First-principles data

Calculations on an In atom (bonded to 6 O; to 7 O without the defect; 3.96 Å from the defect) at an O vacancy with one H 2.7 Å away (charge -1; as H on metal; the missing O was bonded to 1 In and 3 Zn; the metals nearest to the vacant site are Zn at 1.6 Å, Zn at 1.8 Å, In at 2.0 Å, Zn at 2.2 Å and Zn at 3.1 Å) in amorphous In-Ga-Zn oxide (In:Ga:Zn = 5:1:6) with r²SCAN (remark: not checked against measurements; a learned potential made the glass; it may ionize in a larger cell; metals trap two of the electrons, and in HSE06 such forms are almost never as stable as charge +1; without the cell's charged background, about 0.2 eV higher per unit of positive charge; with the core hole its sign may differ) yield an initial-state chemical shift of the In 1s binding energy from its mean in the defect-free film of -0.05 eV and an initial-state ΔBE(In 1s) vs. the same atom without the defect of -0.07 eV.

Calculations on a lone Cr adatom at a step of Pt(100) whose edge runs along a close-packed row with transition-state theory on RPBE with r²SCAN+rVV10's prefactor (remark: the same calculation in r2SCAN+rVV10 missed its lab check on barriers) yield a downhill hop rate across the step edge, per path, 25 °C of 0.00062 s⁻¹, a downhill hop rate across the step edge, per path, 100 °C of 0.95 s⁻¹, a downhill hop rate across the step edge, per path, 250 °C of 4100 s⁻¹ and a downhill hop rate across the step edge, per path, 400 °C of 420000 s⁻¹.

With LDA, we obtain for monoclinic (P21/c) HfO2 with Gd on 12.5% of the cation sites and compensating vacancies on 3.12% of the O sites (clamped to the polar phase's (001) plane at 0% biaxial strain, in its own lowest orientation, one quasi-random Hf28Gd4O62 cell) (remark: not checked against measurements) a relative energy with respect to the ferroelectric Pca2_1 film of -11.9 meV per formula unit.

Calculations on a regular near-interface Hf-O bond for (100)-oriented orthorhombic Hf0.5Zr0.5O2 on amorphous Al2O3 (0.0 Å into the amorphous Al2O3 from interface 1, total charge 0, reaction: among the atoms of Hf-O + H2O, a step that breaks Al-O, Al-O, Al-O and O-H and forms Zr-O, Hf-O, Al-O, Al-O, Al-O and O-H) with HISS (remark: one path at one site in one model; not checked against measurements) yield a reaction energy, ΔE of -0.08 eV.